Simulation summary

compound	space group	method	mean interband ε2 from 800 to 2500 nm
monoclinic Cd2La3As6	C2/m	r2SCAN meta-GGA	7.8
monoclinic Pd7Ca3P4	C2/m	r2SCAN meta-GGA	30
tetragonal InZn2Au5Ag2	P4/mbm	r2SCAN meta-GGA	46
monoclinic Zn2AuAg2	C2/m	r2SCAN meta-GGA	34
V5MoFe4	P4/mmm	r2SCAN meta-GGA	37
Sc2MgPt4Zn	R-3m	r2SCAN meta-GGA	25
tetragonal Cu2AgSiSe4	I-42m	r2SCAN meta-GGA	5.8
orthorhombic Sn2PtSr	Cmcm	r2SCAN meta-GGA	23
NbRuPd	C2/m	r2SCAN meta-GGA	46
Pd2AgTl	P4/mmm	r2SCAN meta-GGA	60
ZrGe	Pnma	r2SCAN meta-GGA	41
rhombohedral Mn4TaZr	R3m	r2SCAN meta-GGA	36
trigonal TiZrCS	P-3m1	r2SCAN meta-GGA	36
V2CuAl	P4/mmm	r2SCAN meta-GGA	21
monoclinic IrRhLa4Se2	P2/m	r2SCAN+rVV10	6.2
Zr5O2N	C2/c	r2SCAN meta-GGA	30
tetragonal AlWMn2	P4/mmm	r2SCAN meta-GGA	48
tetragonal SnPt6Te2	I4mm	r2SCAN meta-GGA	40
monoclinic Al2Au3Cu	C2/m	r2SCAN meta-GGA	46
ScHf3Ni2	Pmc21	r2SCAN meta-GGA	33
tetragonal Ga2Ta	I41/amd	r2SCAN meta-GGA	30
Ir3InB2	Pmma	r2SCAN meta-GGA	27
orthorhombic AlWGe	Fdd2	r2SCAN meta-GGA	5.5
monoclinic Ga2Ca3Si2	C2/m	r2SCAN meta-GGA	13